First-principles data

[r²SCAN+rVV10] tetragonal FePt2Ni [P4/mmm], uniaxially strained by -0.75% along [001]: density of electronic states g(E) within roughly 0.2 eV on either side of the Fermi level = 0.597 states/eV per atom, average Fermi velocity = 4.280 10⁵ m/s, spin polarization P close to the Fermi level = -55.28 %, largest single-site spin moment (m_max) = 3.442 μ_B
[PET-OMAD-S (machine-learned potential)] rhombohedral KLaSeTe [R3m]: Hill shear modulus = 12.37 GPa, VRH-averaged elastic modulus E = 32.45 GPa, second-order elastic constant C11 = 46.33 GPa, second-order elastic constant C12 = 20.78 GPa, second-order elastic constant C13 = 20.68 GPa, second-order elastic constant C33 = 41.30 GPa
[BLYP] Ti3W5 [Cmmm]: density of electronic states g(E) within roughly 0.2 eV on either side of the Fermi level = 1.254 states/eV per atom
[r²SCAN+SOC] trigonal Hg2BeSSe2 [P3m1]: calculated band gap Eg = 0.00 eV
[HSE06] orthorhombic La4O4TeS [Cmmm]: conduction-band effective mass = 0.55 m_0
[r2SCAN] TiSi2-type RuAl2, uniaxially strained by +1.5% along [010]: lowest optical phonon frequency at Γ (imaginary shown as negative) = 133.5 cm^-1
[LAK] VPt3 [Pm-3m], -1% uniaxial strain along [111] (remark: doubtful): total magnetic moment per atom = 0.36 μB per atom [experiment: unstrained VPt3 (Cu3Au type, Pm-3m): saturation moment per atom = 0.0253 μB (atomically ordered)]
[r2SCAN] tetragonal Ga2AlPAs2 [I-4m2]: lattice constant a = 3.957 Å, lattice parameter c = 16.80 Å, volumetric mass density = 4.383 g/cm^3, mean nearest-neighbour distance = 2.414 Å